DFT results

1. orthorhombic AlNiSc(001) surface [No. 74], spin-paired calculation: r2SCAN meta-GGA specific surface energy 1.83 J/m2
2. SnWO4 [Pnna]: r2SCAN meta-GGA electron self-trapping energy 0.17 eV, separation between the self-trapped electron level and the bottom of the conduction band 0.79 eV
3. tetragonal AlTlRbCsO$_{4}$ [No. 82]: r2SCAN meta-GGA energy above the convex hull of competing phases 60 meV atom⁻¹
4. monoclinic Pb$_{4}$Nb$_{6}$Hf$_{4}$MgC$_{8}$(001) surface [No. 10]: r2SCAN meta-GGA vacuum work function 3.99 eV
5. CsNi20N4 [P4/mmm]: r2SCAN meta-GGA (remark: the magnetic order is undecided) maximum local moment m$_{max}$ 0.84 μB, saturation magnetization 0.30 T, unsigned degree of spin polarisation at E$_{F}$ 65 %, lowest energy among non-FM spin configurations, referenced to FM 0.0 meV per magnetic atom
6. monoclinic Ni$_{4}$O$_{3}$ [No. 10]: r2SCAN meta-GGA cell volume per atom 9.6 A^3/atom
7. cubic NiI$_{2}$O$_{6}$ [No. 205]: r2SCAN+U shear modulus 9 GPa, modulus of elasticity 25 GPa
8. hexagonal In$_{2}$Si$_{4}$O$_{9}$(10$\bar{1}$1) surface [No. 176]: r2SCAN meta-GGA (remark: perhaps lowered by a distortion) specific surface energy 0.91 J/m2
9. tetragonal CoSi$_{4}$ [No. 123]: GGA-PBEsol heat of formation -0.27 eV atom⁻¹
10. IrPd7Bi2Sb6 [P-3m1]: r2SCAN meta-GGA cell volume per atom 21.0 A^3/atom
11. Sn2O3 [R3m]: HSE06 hybrid DFT net spin moment 0.00 μ_B/atom
12. rhombohedral Cu$_{3}$K$_{3}$P$_{2}$ [No. 166]: r2SCAN meta-GGA heat of formation -0.42 eV atom⁻¹